First-principles data

Tl2Hg(SeO3)2 in R-3m
functional: r2SCAN
electrons per atom (filled shells, Se 4p): 2.2
band centre from the valence band top (filled shells, Se 4p): -4.93 eV
electrons per atom (filled shells, O 2p): 4.9
band centre from the valence band top (filled shells, O 2p): -2.75 eV

NaAgMnBr4 in Imma
functional: r2SCAN+U+rVV10
distance to the next valence band of its spin: 0.00 eV

Cd3SeF4 in Cc
functional: r2SCAN shifted to the HSE06 gap
refractive index at 589 nm (at 27° from c): 1.94
refractive index at 589 nm (along b): 1.95
refractive index at 589 nm (at 45° from a): 1.96

ZnAuO2 in P-1
functional: r2SCAN + spin-orbit coupling
valence spin splitting: 0.00 meV
valence spin splitting coefficient α: 0.00 eV Å
conduction spin splitting: 0.00 meV
conduction spin splitting coefficient α: 0.00 eV Å

NiMnP2O7 in C2
functional: r2SCAN+U
bulk over shear modulus: 2.38
longitudinal sound speed: 7.35 km/s
transverse sound speed: 3.81 km/s
mean sound speed: 4.27 km/s
Debye temperature: 572 K
minimum lattice thermal conductivity: 1.7 W/(m K)

GdSbSe in P4/nmm
functional: r2SCAN+rVV10
field gradient Vzz (Gd): -1.63 ×10²¹ V/m²
field gradient's asymmetry (Gd): 0.04
quadrupole coupling size (Gd): 50.2 MHz
highest NQR line (Gd): 25.1 MHz
field gradient Vzz (Sb): -40.3 ×10²¹ V/m²
field gradient's asymmetry (Sb): 0.00

NbVMo3 in Cmcm
functional: r2SCAN
colour CIELAB (L*): 83
colour CIELAB (a*): -1
colour CIELAB (b*): 1
colour CIELAB (C*): 2

Cs4OBrF in P21/m
functional: r2SCAN+rVV10 shifted to the HSE06 gap
refractive index at 589 nm (at 32° from c): 1.75
refractive index at 589 nm (along b): 1.77
refractive index at 589 nm (at 40° from a): 1.82

YSc3Au4 in R-3m
functional: r2SCAN
resistivity times mean free path along worst axis: 15.0 ×10⁻¹⁶ Ω m²

HfFe6Si6 in P6/mmm
functional: r2SCAN
elastic constant (C11): 312 GPa
elastic constant (C12): 86.4 GPa
elastic constant (C13): 75.6 GPa
elastic constant (C33): 429 GPa
elastic constant (C44): 105 GPa

Ba2MgGa4Sn3 in P-4m2
functional: r2SCAN
mean Bader charge (Ba): 1.25 e
mean Bader charge (Mg): 1.33 e
mean Bader charge (Ga): -0.63 e
mean Bader charge (Sn): -0.45 e

RuRh2Pd in R-3m
functional: r2SCAN
permittivity at 633 nm (ε1): -33
permittivity at 633 nm (ε2): 31

Ce2PO2 in P-3m1
functional: r2SCAN
wavelength (dip in reflectance): 610 nm
reflectance (dip in reflectance): 33 %

LiLa2Rh4As3 in P-4m2
functional: r2SCAN
states at the Fermi level per eV per atom of its element (La 5d): 0.35
states at the Fermi level per eV per atom of its element (La 4f): 0.062
states at the Fermi level per eV per atom of its element (Rh 4d): 0.42
states at the Fermi level per eV per atom of its element (As 4s): 0.014
states at the Fermi level per eV per atom of its element (As 4p): 0.23

Mg3NiAl3Ge2 in P-62m
functional: r2SCAN
absorption of a small sphere in water (400 to 700 nm): 9.7 μm²/μm³
absorption of a small sphere in water (700 to 1350 nm): 3.0 μm²/μm³

LaMnO4 in I41/amd
functional: r2SCAN+U shifted to the HSE06 gap
refractive index at 589 nm (across c): 2.07
refractive index at 589 nm (along c): 2.28

Ti3Cu4In in P4/mmm
functional: r2SCAN
states at the Fermi level per eV per atom of its element (Ti 3d): 1.03
states at the Fermi level per eV per atom of its element (Cu 3d): 0.11
states at the Fermi level per eV per atom of its element (In 5s): 0.033
states at the Fermi level per eV per atom of its element (In 5p): 0.20

BaSnAsO in P63mc
functional: r2SCAN+rVV10
interband ε2 (3 eV): 5.8
interband ε2 (5 eV): 4.6

Rh3Si in Pnma
functional: r2SCAN
interband ε2 (3 eV): 18
interband ε2 (5 eV): 7.5

Ce3Pd6Sb5 in Pmmn
functional: r2SCAN
states at Fermi level with spin-orbit coupling: 0.56 per eV per atom

Tl2CeGeS4 in P2/m
functional: r2SCAN + spin-orbit coupling
valence spin splitting: 0.00 meV
valence spin splitting coefficient α: 0.00 eV Å
conduction spin splitting: 0.00 meV
conduction spin splitting coefficient α: 0.00 eV Å

C10H14AuF3N5O2P in P-1
functional: r2SCAN+rVV10
field gradient Vzz (P): -4.80 ×10²¹ V/m²
field gradient's asymmetry (P): 0.13

C18H13BF2N2O3 in P-1
functional: r2SCAN+rVV10
energy above hull: 272 meV/atom
cohesive energy: 5.34 eV/atom
density: 1.60 g/cm³

Ba2AuSe in Pmmn
functional: HSE06
calculated band gap: 0.0 eV